Simulation summary

Calculations on the reaction PCl3(g) → PCl2* + Cl* (dissociative adsorption; the two halves go to opposite ends of two neighbouring dimers) at whichever two nearby dimer atoms give the lowest path (bare Si and bare Si) on clean silicon (001) surface with a 2×1 reconstruction (periodic surface cell, 2.36 nm²) with transition-state theory on r2SCAN+rVV10 (remark: this method missed its lab check on barriers) yield a log10 of the number of barrier crossings per second per free site from the gas at 1 Torr, 400 °C of 4.5, a log10 of the number of barrier crossings per second per free site from the gas at 1 Torr, 600 °C of 3.7, a log10 of the number of barrier crossings per second per free site from the gas at 1 Torr, 800 °C of 3.2, a log10 of the number of barrier crossings per second per free site from the gas at 1 Torr, 1000 °C of 2.9, a log10 of the rate constant in s⁻¹ from the adsorbed state at 400 °C of 9.7 and a log10 of the rate constant in s⁻¹ from the adsorbed state at 600 °C of 10.3.
With transition-state theory on HSE06-D3(BJ)//r2SCAN+rVV10, we obtain for the reaction OH* + EtSH → SEt* + H2O (surface group's replacement) on hydroxylated α-cristobalite SiO2(101) with 4.9 single silanols per nm² (periodic surface cell, 1.63 nm²) (remark: not checked against measurements) a log10 of the number of barrier crossings per second per free site from the gas at 1 Torr, 100 °C of -12.3, a log10 of the number of barrier crossings per second per free site from the gas at 1 Torr, 200 °C of -9.6, a log10 of the number of barrier crossings per second per free site from the gas at 1 Torr, 300 °C of -7.9, a log10 of the number of barrier crossings per second per free site from the gas at 1 Torr, 400 °C of -6.6, a log10 of the rate constant in s⁻¹ from the adsorbed state at 100 °C of -8.9 and a log10 of the rate constant in s⁻¹ from the adsorbed state at 200 °C of -4.5.